First-principles data

When a (311)-oriented Pd₇W surface in Fm3̄m is calculated with DFT (r2SCAN), the surface energy is 1.8 J m-2.
We ran r²SCAN+rVV10 on a (120)-oriented Zr₃Si surface in P4₂/n and found that its surface energy is 2.1 J m-2.
We ran DFT (r2SCAN) on a (011)-oriented InAg₅Ca surface in Pnma and found that its surface energy is 0.8 J m-2.
When a (221̄)-oriented Nd₄Ba₃O₉ surface in Cc is calculated with DFT (r2SCAN), the surface energy is 0.8 J m-2.
When a (210)-oriented half-Heusler BiPdY surface is calculated with r²SCAN+rVV10, the surface energy is 1.4 J m-2.
We ran r²SCAN+rVV10 on the (112) surface of Cu2HgSnTe4 in I-4 and found that its surface energy is 0.4 J m-2.
We ran DFT (r2SCAN) on a (100)-oriented ZnMgCa surface in Amm2 and found that its surface energy is 0.8 J m-2.
We ran DFT (r2SCAN) on the (010) surface of Ru3Al2Ge in Cmmm and found that its surface energy is 2.1 J m-2.
When the (010) surface of ZnIn2GeN4 in Pc is calculated with DFT (r2SCAN), the surface energy is 1.4 J m-2.
When a (001)-oriented Al₅FeY surface in P4/mmm is calculated with DFT (r2SCAN), the surface energy is 1.3 J m-2.
When the (100) surface of Ti4NbSiSb2 in I4/mcm is calculated with DFT (r2SCAN), the surface energy is 1.5 J m-2.
When the (10-12) surface of GaZr4N3 in P63/mmc is calculated with DFT (r2SCAN), the surface energy is 2.1 J m-2.
When a (101)-oriented AlLaCaO₄ surface in I4mm is calculated with DFT (r2SCAN), the surface energy is 1.5 J m-2.
We ran r²SCAN+rVV10 on a (100)-oriented Al surface and found that its surface energy is 1.2 J m-2. Measurements on Al (Fm-3m) find a mean surface energy of 1.14 J/m² (in ultra high vacuum or helium).
We ran DFT (r2SCAN) on a (011)-oriented ZnNaGe surface in Imm2 and found that its surface energy is 0.5 J m-2.
We ran r²SCAN+rVV10 on a (110)-oriented IrBaAs surface in P2₁3 and found that its surface energy is 1.1 J m-2.
When a (001)-oriented PuSb₃ surface in C2/m is calculated with DFT (r2SCAN), the surface energy is 0.3 J m-2.
When the (110) surface of Pt3Si in Pnma is calculated with DFT (PBEsol), the surface energy is 1.8 J m-2.
We ran r²SCAN+rVV10 on a (311̄)-oriented Nd₅Te₇ surface in C2/m and found that its surface energy is 0.6 J m-2.
When a (114)-oriented Ga₁₂NiPr₂ surface in P4/nbm (NM calculation) is calculated with DFT (r2SCAN), the surface energy is 1.0 J m-2.
We ran DFT (r2SCAN) on the (110) surface of Nb2W3 in I4/mmm and found that its surface energy is 3.0 J m-2.
We ran DFT (r2SCAN) on a (201)-oriented NiLaGeH surface in P4/nmm (NM calculation) and found that its surface energy is 1.1 J m-2.
When a (310)-oriented Cu₃Er₃Sb₄ surface in I4̄3d is calculated with r²SCAN+rVV10, the surface energy is 1.3 J m-2.
When the (211) surface of Sr8Al12O24TeSe in P-43m is calculated with DFT (r2SCAN), the surface energy is 1.3 J m-2.